DFT-LDA run on Sc2AlGaW2O12 (P-3) (remark: doubtful: it includes the strain energy of another functional's geometry) finished: energy relative to the composition-weighted average of ScAlWO6 and ScGaWO6 in their P-31c forms = -0.902 meV per atom